[DFT (r2SCAN)] Ca2PbO4 (Pbam), at 600 K: lattice thermal conductivity along the a axis within a single 100 nm grain = 2.3 W/m·K, κL along b in a single 100 nm grain = 2.4 W/m·K, grain-interior phonon thermal conductivity parallel to c at 100 nm grain size = 4.3 W/m·K
[DFT (r2SCAN)] Gd2HfO5 (Cmcm, #63), temperature: 600 K: lattice thermal conductivity along the a axis within a single 100 nm grain = 3.8 W/m·K, κL along b in a single 100 nm grain = 2.4 W/m·K, grain-interior phonon thermal conductivity parallel to c at 100 nm grain size = 3.9 W/m·K
[DFT (r2SCAN)] Ca2PtO4 (Cmmm, #65), temperature: 300 K: lattice thermal conductivity along the a axis within a single 100 nm grain = 8.0 W/m·K, κL along b in a single 100 nm grain = 7.0 W/m·K, grain-interior phonon thermal conductivity parallel to c at 100 nm grain size = 26 W/m·K
[r²SCAN+U] Sr3AcMn2O8 (Amm2), at 600 K (remark: metallic, and in good metals electrons carry most of the heat; the lattice part leaves out scattering by electrons, so may be too high): lattice thermal conductivity along the a axis within a single 100 nm grain = 2.3 W/m·K, κL along b in a single 100 nm grain = 2.3 W/m·K, grain-interior phonon thermal conductivity parallel to c at 100 nm grain size = 1.6 W/m·K